Calculated properties

crystal, system, theory, remark, distance of the departing oxygen atom from the attacked niobium atom [angstrom], distance of the molecule's oxygen atom from the attacked niobium atom [angstrom], distance between the O of the molecule and the transferred H [angstrom], d(O_leaving–H_transferred) [angstrom]
a-Nb2O5, "reaction Nb-O + CH3OH → Nb-OCH3 + H-O of one molecule with one Nb-O bond, in the product state after cleavage of one typical Nb–O bond (length 1.83 Å, Nb–O–Nb angle 136°, Nb center bound to 5 O, departing O to 2 Nb)", r2SCAN+rVV10, a learned potential made the glass; other bonds change too; the attacked bond doesn't fully break; the search may have missed a lower form, 2.04, 2.27, 2.48, 0.99